Simulation summary

crystal  symmetry  system  theory  result
AuIrLa2Si2  Imm2  +3% [100] uniaxial strain  PBEsol  density of states within about 0.2 eV of the Fermi level 0.665 states/eV per atom; energy relative to the unstrained cell 6.111 meV/atom; uniaxial stress, positive in tension 3.067 GPa
ordered NbAs0.5P0.5  Imm2  -2.25% biaxial strain in (001), no Poisson relaxation  PBEsol  density of states within about 0.2 eV of the Fermi level 0.176 states/eV per atom; energy relative to the unstrained cell 27.11 meV/atom; mean in-plane stress, positive in tension -12.02 GPa
WC-type chromium monocarbide  P-6m2  under biaxial strain of -3% in the (0001) plane  rSCAN  density of states within about 0.2 eV of the Fermi level 0.262 states/eV per atom; mean Fermi velocity 4.199 10⁵ m/s; energy relative to the unstrained cell 36.04 meV/atom; mean in-plane stress, positive in tension -24.02 GPa
AlCd  Pm-3m  -  PBE  density of states within about 0.2 eV of the Fermi level 0.422 states/eV per atom
Ta2W3CN4  P-6m2  +1% biaxial strain in the (11-20) plane  PBEsol  density of states within about 0.2 eV of the Fermi level 0.398 states/eV per atom; energy relative to the unstrained cell 4.918 meV/atom; mean in-plane stress, positive in tension 7.729 GPa
ordered Ga0.5Al0.5Bi  P3m1  -  PBEsol  density of states within about 0.2 eV of the Fermi level 0.041 states/eV per atom
CuRu  Cmmm  -  PBEsol  density of states within about 0.2 eV of the Fermi level 1.294 states/eV per atom; mean Fermi velocity 3.596 10⁵ m/s
VGaS2Se2  P-4m2  under biaxial strain of -4.5% in the (001) plane  PBE+D3(BJ)  density of states within about 0.2 eV of the Fermi level 0.457 states/eV per atom; spin polarisation near the Fermi level 61.32 %; largest spin moment on one atom 1.019 μB; energy relative to the unstrained cell 23.54 meV/atom; mean in-plane stress, positive in tension -3.662 GPa